Computed values

Within scalar-relativistic ωB97M-V, an isolated neutral Mn–Ag atom pair (lowest electronic state found, relative to the separate atoms) (remark: not checked against measurements) is found to have an interaction potential at an internuclear distance of 0.6 Å of 1026.3 eV, an interaction potential at an internuclear distance of 0.7 Å of 566.8 eV, an interaction potential at an internuclear distance of 0.8 Å of 331.1 eV, an interaction potential at an internuclear distance of 0.9 Å of 202.9 eV, an interaction potential at an internuclear distance of 1 Å of 128.5 eV and an interaction potential at an internuclear distance of 1.1 Å of 83.60 eV.
An O atom (bonded to 1 In, 1 Ga and 2 Zn; 3.37 Å from the defect) at an O vacancy holding one H (charge +1; as H on metal; the missing O was bonded to 3 In and 1 Ga; nearest metals In at 2.1 Å, In at 2.2 Å, Ga at 2.3 Å, In at 2.3 Å and Ga at 3.3 Å) in amorphous InGaZnO4 (a-InGaZnO4) was studied in r2SCAN meta-GGA (remark: not checked against measurements; a learned potential made the glass; without the cell's charged background, about 0.2 eV higher per unit of positive charge; with the core hole its sign may differ), where its O 1s binding energy shift without final-state effects, relative to the O average in the defect-free film equals 0.06 eV and its O 1s BE shift (initial state only, same atom, defective minus pristine) equals 0.03 eV.
Within B2GP-PLYP-D3(BJ)//ωB97X-D3(BJ), gaseous TiCl2Br⁻ (triplet, anion of: bromodichlorotitanium) (remark: the singlet is spin-contaminated, so the true gap is probably about twice this) is found to have an E_el(S = 0) − E_el(S = 1) of 0.32 eV.
Within rev-vdW-DF2, adsorbed CC(O)CHCO on Ru(10-11) (remark: this method missed its lab check) is found to have a ΔE_f (vs. CH4(g), H2O(g), H2(g)) of 3.97 eV.
the SiCl(CH3)3* fragmentation step giving SiCl(CH3)2* + CH3* on an Ir(111) slab was studied in r2SCAN+rVV10//rev-vdW-DF2 (remark: the same calculation in rev-vdW-DF2 missed its lab check; a lower path, on which other bonds change too, may exist), where its E_a from the adsorbed reactant equals 1.49 eV and its E_TS relative to the gas-phase reactant equals 0.66 eV.
Sc(cyclo[C(CH2)CHCHCHCH])(MeCp) adsorbed on Sc/Si-terminated ScSi(010) (axes c < a < b) was studied in optB88-vdW//rev-vdW-DF2 (remark: the same calculation in rev-vdW-DF2 missed its lab check), where its ΔE_f (vs. Sc(s), CH4(g), H2(g)) equals 8.74 eV.
The etch step (*Si)GeH3 + H2O(g) → *SiH + GeH3(OH)(g) (H2O breaking the last Ge-Si back bond) on Si(111) surface with each topmost Si atom bonded to one H atom (1.15 nm² cell) was studied in r2SCAN+rVV10 (remark: this method missed its lab check on barriers), where its activation barrier relative to the adsorbed reactants equals 1.78 eV, its transition-state energy relative to the separated reactants equals 1.66 eV, its energy barrier for the back reaction from the adsorbed product complex equals 1.48 eV and its effective activation energy E_a,eff (largest rise from any state to any subsequent state, desorption included) equals 1.78 eV.
Within r2SCAN meta-GGA, germanium (space group Fd-3m) (in hydrostatic tension) is found to have a hydrostatic tensile stress at a mean linear strain of 0.8% of 1.59 GPa, a hydrostatic tensile stress at a mean linear strain of 2% of 3.65 GPa, a hydrostatic tensile stress at a mean linear strain of 4% of 6.30 GPa, a hydrostatic tensile stress at a mean linear strain of 6% of 8.13 GPa, a hydrostatic tensile stress at a mean linear strain of 8% of 9.36 GPa and a hydrostatic tensile stress at a mean linear strain of 10% of 10.2 GPa.
Within B2GP-PLYP-D3(BJ)//ωB97X-D3(BJ), the gas-phase electron-impact dissociative ionization V(NH2)4 + e⁻ → NH2⁺ + V(NH2)3 + 2e⁻ (remark: not checked against measurements) is found to have a thermochemical reaction threshold ΔE(0 K) of 14.52 eV.
Within DD-RSH-CAM, a Cr atom occupying an Al lattice site in zincblende aluminum phosphide (space group F-43m) is found to have a nearest-neighbour Cr–P distance, charge state +1 of 2.39 Å, a displacement of Cr from the lattice site in charge state +1 of 0.08 Å, a nearest-neighbour Cr–P distance, charge state 0 of 2.40 Å, a displacement of Cr from the lattice site in charge state 0 of 0.09 Å, a nearest-neighbour Cr–P distance, charge state -1 of 2.43 Å and a displacement of Cr from the lattice site in charge state -1 of 0.01 Å.
Within RPBE//rev-vdW-DF2, MoOI2 adsorbed on the Si-terminated (10-11) surface of hexagonal MoSi2 (remark: the same calculation in rev-vdW-DF2 missed its lab check) is found to have a ΔE_ads (negative for stable adsorption) of -2.89 eV and an E_f (vs. Mo(s), HI(g), H2O(g), H2(g)) of -2.46 eV.
the gas-phase dissociation TiOCl2 → TiCl2 + O was studied in CCSD(T)//ωB97X-D3(BJ) (remark: not checked against measurements; some of this molecule's thresholds have a large triples correction), where its ΔE_diss(0 K) equals 6.85 eV.
Within r2SCAN meta-GGA, Sc-substituted wurtzite AlN (16.7% cation-site substitution) ((0001) film at -1% biaxial strain, one quasi-random Al40Sc8N48 cell, uniform polarization reversal through the layered hexagonal structure) (remark: the same calculation in r2SCAN+rVV10 missed its lab check; real films switch at far lower fields) is found to have an intrinsic coercive field for forward switching, from the steepest slope of the energy path of 34.9 MV/cm and an intrinsic coercive field from max. dE/dP along the path, backward switching of 34.9 MV/cm.
Within RPBE on r2SCAN geometries, vacancy-mediated Ti diffusion in zirconium (space group P63/mmc) (on Zr's site, paired with a vacancy of Zr) is found to have a local magnetic moment on Ti in the transition state of 0.83 Bohr magnetons.
interstitial Mg in amorphous GeO2 (charge +2, Fermi level at mid-gap, mean over cells' lowest sites) was studied in r2SCAN meta-GGA (remark: not checked against measurements; a learned potential made the glass), where its E_sol (ref. bulk Mg) equals -3.75 eV and its solution energy (atomic Mg reference) equals -5.46 eV.
A Be atom occupying an Al lattice site in ScAl7N8 (space group Cm) (an ordered alloy, on the 2a site with 4 N neighbours at a mean 1.91 Å) was studied in r2SCAN with HSE06 band edges + a polaron self-interaction correction (remark: the host's gap may be too narrow; this method missed its lab check), where its charge-state transition level (0/-) referenced to the VBM equals 1.61 eV and its charge-state transition level (0/-) under the CBM equals 3.73 eV.